MgSnGe2O6 in C2/c by r2SCAN -> V/N 14 Å³ per atom
tetragonal CaMgAg4Au in I-4m2 by HSE06 -> formation enthalpy -0.3 eV/atom
tetragonal TiTaAl4 in I-4m2, neutral Ta vacancy, 24-atom simulation cell, with respect to the elemental phases by r2SCAN -> defect formation energy 1.1 eV
Sc2Pd2Ga in Immm, (100) surface, 8.5 Å film by AM05 -> near-Fermi-level density of states (DOS, window half-width ≈ 0.2 eV) 0.767 states/eV per atom
orthorhombic ZrNb2C2 in Immm by rVV10 -> near-Fermi-level density of states (DOS, window half-width ≈ 0.2 eV) 0.323 states/eV per atom
tetragonal germanium disulfide in I-42d, vanadium dopant on a Ge site, site fraction 1/16 by PBEsol -> substitutional energy -0.7 eV
tetragonal Mg4Ag4Bi3Sb in I4mm by HSE06 -> calculated band gap E_g 0.0 eV
tetragonal LaPdGa5 in P4/mmm, Ce dopant on a La site, site fraction 1/4 by MACE-MPA-0 (machine-learned potential) -> substitutional energy 0.0 eV
rhombohedral Mg4Au3Bi in R-3m, neutral Au vacancy (7-fold site), 32-atom simulation cell, with respect to the elemental phases by r2SCAN -> defect formation energy 0.8 eV
tetragonal MgSnP(1 0 0) surface in P4/nmm, t_film = 17.5 Å by HSE06 (remark: doubtful) -> E_vac − E_F 3.9 eV
LaCu2GaGe in I4mm by rev-vdW-DF2 -> near-Fermi-level density of states (DOS, window half-width ≈ 0.4 eV) 0.400 states/eV per atom
rhombohedral SrAg2Zn(11-20) surface in R3m, t_film = 4.5 Å by HSE06 -> E_vac − E_F 3.4 eV
hexagonal manganese in P6_3/mmc by r2SCAN -> near-Fermi-level density of states (DOS, window half-width ≈ 0.2 eV) 1.234 states/eV per atom
MgAu2F8 in C2/m, sheet, 1 layer by HISS+SOC -> calculated direct gap E_g,dir 5.292 eV
tetragonal CaRhSiN(1 0 0) surface in P4/nmm, t_film = 3.9 Å by HISS+SOC -> calculated band gap E_g 0.4 eV
orthorhombic Cd5Pb3S2Se2Te4 in Fmmm by r2SCAN -> near-Fermi-level density of states (DOS, window half-width ≈ 0.4 eV) 0.159 states/eV per atom
Mg6ZnIn2 in P-62m, Al substituting for Mg (12-fold site), 1 in 18 by r2SCAN -> unit-cell parameter a 8.031 angstrom, cell parameter along the c axis 3.422 angstrom, mean dopant-site bond length (CN = 12) 3.102 angstrom, volume change per atom -1.001 %
Ru3CoNi2 in Cm, (010) surface, 6.5 Å film by r2SCAN (remark: doubtful) -> magnetization M 0.6 μ_B/atom
kotulskite (PdTe) in P63/mmc by SCAN -> near-Fermi-level density of states (DOS, window half-width ≈ 0.4 eV) 0.500 states/eV per atom
Li2GeSO2 in Cc by r2SCAN -> V/N 13 Å³ per atom
tetragonal CsO4Br in I4_1/amd by HSE06 (remark: doubtful) -> m_h* (harmonic average over directions) 5.025 m0
orthorhombic ZrTi2GeO8(1 0 0) surface in Cmm2, t_film = 9.7 Å by LDA (remark: doubtful: it includes the strain energy of another functional's geometry) -> surface energy σ 1.1 J/m²
monoclinic Sc2CrF8(1 1 0) surface in C2/m, t_film = 15.3 Å by N12 -> maximum spin magnetic moment on a single atom 3.648 Bohr magnetons
orthorhombic RbCu2VS4 in Ama2, K dopant on a Rb site, site fraction 1/4 by PBEsol -> substitutional energy 0.1 eV
Ti4C2PSe in P-6m2, neutral C vacancy, 32-atom cell by r2SCAN -> mean radial shift ⟨Δr⟩ of the defect's first neighbours (negative if inward) 0.089 angstrom, greatest distance moved by any host atom 0.092 angstrom
trigonal Au2Cu2Sn3Bi(11-20) surface in P3m1, t_film = 4.3 Å by HSE06 -> E_vac − E_F 4.5 eV
Ca2CdO3 in P-3m1, (10-10) surface, 8.8 Å film by rSCAN -> E_vac − E_CBM 2.5 eV
orthorhombic MgZn6Ga2(0 1 0) surface in Immm, t_film = 11.1 Å by HSE06 -> E_vac − E_F 4.2 eV
orthorhombic ZnSnN2 in Pna21, (100) surface, 8.8 Å film by TASK -> ionization energy 4.9 eV
triclinic ordered In0.625Ga0.375Sb in P1 by HSE06 -> calculated HOMO-LUMO energy gap ΔE_HL 0.181 eV
Ga7Al3 in P-1, neutral O interstitial, 30-atom cell, Ga-rich by PBEsol -> defect formation energy -2.9 eV
TiSi4TaC6 in P3m1, neutral C vacancy (site 6 of 6), 48-atom cell by MS0 -> near-Fermi-level density of states (DOS, window half-width ≈ 0.4 eV) 0.168 states/eV per atom